We ran r²SCAN on NbNiSi (Pnma, #62) and found that its density is 7.43 g/cm³, its energy above competing phases is -48 meV/atom, its cohesive energy is 5.99 eV/atom and its states at Fermi level is 0.61 per eV per atom.